Calculated properties

Compound	Space group	Case	Method	Remark	Result
amorphous Ga-Zn oxide (Ga:Zn = 1:2)	-	Ga atom (with a share of the trapped electrons; neighbours O at 1.88, 1.89 and 1.96 Å; nearest metal Zn at 2.46 Å; 2.29 Å from the defect) at interstitial H (charge -1; as a hydroxyl; nearest metals Ga at 2.3 Å, Zn at 2.3 Å, Zn at 2.4 Å, Zn at 2.6 Å and Zn at 2.7 Å)	LAK ΔSCF on r2SCAN geometries	not checked against measurements; a learned potential made the glass; metals trap two of the electrons, and in HSE06 such forms are almost never as stable as charge +1; includes a lasting rearrangement of the glass; without the cell's charged background, about 0.2 eV higher per unit of positive charge	Ga 2p binding energy relative to the average for gallium in the defect-free film -0.63 eV
a-InGaZnO₄ (cooling rate 3 K/ps)	-	metal atom (of those within 4 Å) whose 1s level changes most at an O vacancy (charge +2)	HSE06 ΔSCF on r2SCAN geometries	not checked against measurements; a learned potential made the glass; without the cell's charged background, about 0.2 eV higher per unit of positive charge; some sites aren't minima in HSE06; some sites include a lasting rearrangement of the glass	Ga 2p ⟨ΔE_b⟩ over 6 Ga sites (zero at the mean Ga binding energy of the film without defects) 0.44 eV; ΔE_B(Ga 2p) relative to the Ga average in the defect-free film (minimum of 6 Ga sites) -0.46 eV; Ga 2p binding energy minus its mean over Ga atoms in the defect-free film, highest of 6 sites where the atom in question is Ga 1.06 eV
beta-Ga2O3	C2/m	C on O's site next to interstitial H, charge -1, on the O site with 3 Ga at 1.84 to 1.94 Å, atom: Ga with 1 C at 1.94 Å and 5 O at 1.97 to 2.19 Å, 1.9 Å from the defect	r2SCAN ΔSCF	such values missed their lab check, which had only other elements	ΔE_B(Ga 2p) relative to the same site in the perfect lattice -1.01 eV; Ga 2p XPS chemical shift vs. the mean of all gallium sites in the defect-free crystal -1.05 eV; Ga 2p initial-state CLS vs. the equivalent site in defect-free bulk -0.75 eV; final-state term of the Ga 2p CLS (referenced to the equivalent site in the defect-free bulk) -0.26 eV
GaAs	-	Sb replacing Ga (SbGa), charge +2, atom: Ga with 4 As at 2.44 to 2.50 Å, 4.1 Å from the defect	PBEsol ΔSCF on r2SCAN geometries	such values missed their lab check, which had only other elements; one k-point can split like atoms by about 0.3 eV	ΔE_B(Ga 2p) relative to the perfect crystal 0.49 eV